Crystal & Case & Theory & Remark & ΔE$_{B}$(In 1s, initial state) with respect to the pristine-film In average [eV] & Defect-induced initial-state shift in the In 1s binding energy of the same atom [eV] \\
\hline
amorphous 3:1:1 indium-gallium-zinc oxide & In atom (bonded to 6 O; 3.75 Å from the defect) at an O vacancy holding one H (charge +1; as H on metal; the missing O was bonded to 2 In and 1 Ga; nearest metals Ga at 1.6 Å, In at 2.2 Å, In at 2.6 Å, In at 3.2 Å and In at 3.6 Å) & r2SCAN & not checked against measurements; a learned potential made the glass; without the cell's charged background, about 0.2 eV higher per unit of positive charge; with the core hole its sign may differ & 0.21 & -0.02 \\
am-InGaZnO$_{4}$ & In atom (bonded to 5 O and 1 H; to 5 O without the defect; 1.96 Å from the defect) at interstitial H (charge -1; as H on metal; nearest metals In at 1.8 Å, In at 2.0 Å, Ga at 2.7 Å, Zn at 2.7 Å and Zn at 3.0 Å) & r2SCAN & not checked against measurements; a learned potential made the glass; usually not the lowest form at this charge; includes a lasting rearrangement of the glass; without the cell's charged background, about 0.2 eV higher per unit of positive charge; with the core hole its sign may differ & -0.09 & 0.19 \\
amorphous 1:1:4 indium-gallium-zinc oxide & In atom (bonded to 6 O; 2.57 Å from the defect) at interstitial H (charge -1; as a hydroxyl; nearest metals In at 2.4 Å, Zn at 2.5 Å, In at 2.6 Å, Zn at 2.6 Å and Ga at 3.5 Å) & r2SCAN & not checked against measurements; a learned potential made the glass; it may ionize in a larger cell; metals trap two of the electrons, and in HSE06 such forms are almost never as stable as charge +1; without the cell's charged background, about 0.2 eV higher per unit of positive charge; with the core hole its sign may differ & -0.53 & -0.15 \\
amorphous In-Ga-Zn oxide (In:Ga:Zn = 5:1:3) & In atom (bonded to 5 O; 2.56 Å from the defect) at interstitial H (charge +1; as a hydroxyl; nearest metals In at 2.5 Å, In at 2.6 Å, In at 2.7 Å, In at 2.7 Å and In at 3.0 Å) & r2SCAN & not checked against measurements; a learned potential made the glass; without the cell's charged background, about 0.2 eV higher per unit of positive charge; with the core hole its sign may differ & 0.50 & 0.02 \\
amorphous In-Zn mixed oxide with a molar In-to-Zn ratio of 1:3 & In atom (bonded to 6 O; 3.86 Å from the defect) at interstitial H (charge -1; as a hydroxyl; nearest metals Zn at 2.3 Å, Zn at 2.3 Å, Zn at 2.4 Å, Zn at 2.5 Å and Zn at 2.7 Å) & r2SCAN & not checked against measurements; a learned potential made the glass; it may ionize in a larger cell; metals trap two of the electrons, and in HSE06 such forms are almost never as stable as charge +1; includes a lasting rearrangement of the glass; without the cell's charged background, about 0.2 eV higher per unit of positive charge; with the core hole its sign may differ & -0.08 & 0.14 \\
am-In$_{2}$O$_{3}$ & In atom (bonded to 6 O; 3.19 Å from the defect) at interstitial H (charge -1; as a hydroxyl; nearest metals In at 2.7 Å, In at 2.7 Å, In at 2.8 Å, In at 3.0 Å and In at 3.1 Å) & r2SCAN & not checked against measurements; a learned potential made the glass; it may ionize in a larger cell; metals trap two of the electrons, and in HSE06 such forms are almost never as stable as charge +1; without the cell's charged background, about 0.2 eV higher per unit of positive charge; with the core hole its sign may differ & -0.18 & 0.05 \\
amorphous 5:1:6 indium-gallium-zinc oxide & In atom (bonded to 6 O; 3.46 Å from the defect) at interstitial H (charge -1; as H on metal; nearest metals In at 1.9 Å, In at 1.9 Å, In at 2.8 Å, Zn at 3.0 Å and Zn at 3.2 Å) & r2SCAN & not checked against measurements; a learned potential made the glass; usually not the lowest form at this charge; without the cell's charged background, about 0.2 eV higher per unit of positive charge; with the core hole its sign may differ & -0.12 & -0.01 \\
amorphous In-Ga mixed oxide with a molar In-to-Ga ratio of 1:2 & In atom (bonded to 5 O; 3.88 Å from the defect) at an O vacancy (charge +2; the missing O was bonded to 1 In and 2 Ga; nearest metals Ga at 1.8 Å, Ga at 2.2 Å, In at 2.7 Å, Ga at 3.5 Å and Ga at 3.5 Å) & r2SCAN & not checked against measurements; a learned potential made the glass; includes a lasting rearrangement of the glass; without the cell's charged background, about 0.2 eV higher per unit of positive charge; with the core hole its sign may differ & -0.24 & 0.18 \\
amorphous In-Ga mixed oxide with a molar In-to-Ga ratio of 3:1 & In atom (bonded to 6 O; to 5 O without the defect; 3.56 Å from the defect) at an O vacancy (charge +2; the missing O was bonded to 1 In and 2 Ga; nearest metals Ga at 2.0 Å, Ga at 2.1 Å, In at 2.2 Å, Ga at 3.2 Å and In at 3.2 Å) & r2SCAN & not checked against measurements; a learned potential made the glass; without the cell's charged background, about 0.2 eV higher per unit of positive charge; with the core hole its sign may differ & -0.49 & -0.13 \\
amorphous In-Ga-Zn oxide (In:Ga:Zn = 4:1:1) & In atom (bonded to 6 O; 2.66 Å from the defect) at interstitial H (charge +1; as a hydroxyl; nearest metals In at 2.7 Å, In at 2.7 Å, In at 2.8 Å, In at 3.0 Å and In at 3.1 Å) & r2SCAN & not checked against measurements; a learned potential made the glass; the structure isn't a minimum in HSE06; includes a lasting rearrangement of the glass; without the cell's charged background, about 0.2 eV higher per unit of positive charge; with the core hole its sign may differ & 0.55 & 0.26 \\
amorphous In-Ga-Zn oxide (In:Ga:Zn = 3:1:2) & In atom (bonded to 5 O; 3.89 Å from the defect) at an O vacancy (charge 0; the missing O was bonded to 1 In, 2 Ga and 1 Zn; nearest metals In at 1.7 Å, Ga at 2.0 Å, Zn at 2.1 Å, Ga at 2.2 Å and In at 3.7 Å) & r2SCAN & not checked against measurements; a learned potential made the glass; it may ionize in a larger cell; with the core hole its sign may differ & -0.10 & 0.30 \\
amorphous In-Ga oxide (In:Ga = 1:1) & In atom (with a share of the trapped electrons; neighbours O at 2.08, 2.09, 2.16 and 2.20 Å; nearest metal In at 2.93 Å; 2.3 Å from the defect) at an O vacancy (charge 0; the missing O was bonded to 2 In and 1 Ga; nearest metals In at 1.8 Å, In at 2.3 Å, Ga at 3.0 Å, Ga at 3.1 Å and Ga at 3.3 Å) & r2SCAN & not checked against measurements; a learned potential made the glass; with the core hole its sign may differ & 0.40 & 0.04 \\
amorphous 2:1:2 indium-gallium-zinc oxide & In atom (bonded to 6 O; 3.75 Å from the defect) at interstitial H (charge -1; as H on metal; nearest metals Zn at 1.6 Å, In at 2.0 Å, Zn at 2.8 Å, Zn at 3.5 Å and Zn at 3.6 Å) & r2SCAN & not checked against measurements; a learned potential made the glass; usually not the lowest form at this charge; without the cell's charged background, about 0.2 eV higher per unit of positive charge; with the core hole its sign may differ & -0.57 & 0.03 \\
amorphous In-Zn mixed oxide with a molar In-to-Zn ratio of 2:1 & In atom (bonded to 6 O; 3.70 Å from the defect) at an O vacancy (charge 0; the missing O was bonded to 2 In and 2 Zn; nearest metals In at 1.7 Å, Zn at 2.2 Å, In at 2.4 Å, Zn at 2.6 Å and Zn at 3.3 Å) & r2SCAN & not checked against measurements; a learned potential made the glass; with the core hole its sign may differ & 0.01 & 0.09 \\
amorphous 2:1:1 indium-gallium-zinc oxide & In atom (with a share of the trapped electrons; neighbours O at 2.14, 2.18, 2.18 and 2.35 Å; nearest metal In at 2.80 Å; 4.04 Å from the defect) at interstitial H (charge -1; as a hydroxyl; nearest metals In at 2.6 Å, In at 2.7 Å, Zn at 2.8 Å, Ga at 2.8 Å and Zn at 3.2 Å) & r2SCAN & not checked against measurements; a learned potential made the glass; it may ionize in a larger cell; metals trap two of the electrons, and in HSE06 such forms are almost never as stable as charge +1; without the cell's charged background, about 0.2 eV higher per unit of positive charge; with the core hole its sign may differ & -0.09 & -0.39 \\
amorphous In-Ga mixed oxide with a molar In-to-Ga ratio of 2:1 & In atom (neighbours O at 2.09, 2.10, 2.16 and 2.16 Å; H at 1.91 Å; nearest metal In at 3.19 Å; 1.91 Å from the defect) at interstitial H (charge -1; as H on metal; nearest metals In at 1.9 Å, In at 1.9 Å, Ga at 2.5 Å, Ga at 2.6 Å and In at 3.2 Å) & r2SCAN & not checked against measurements; a learned potential made the glass; usually not the lowest form at this charge; includes a lasting rearrangement of the glass; without the cell's charged background, about 0.2 eV higher per unit of positive charge; with the core hole its sign may differ & 0.58 & -0.06 \\